{"formula": "bond-switching model of amorphous SiO₂ at normal density", "case": "reaction Si-O + HF → Si-F + H-O of one molecule with one Si-O bond, average of 3 typical bonds", "xc": "r2SCAN on r2SCAN+rVV10 geometries", "remark": "barely checked against measurements; the glass is a bond-switching model; probably about 0.2 eV too low, to judge by coupled cluster on molecules", "transition-state energy (relative to the free gas and the empty glass) [eV]": 1.28, "activation barrier (from the molecule's lowest state beside the bond) [eV]": 1.54}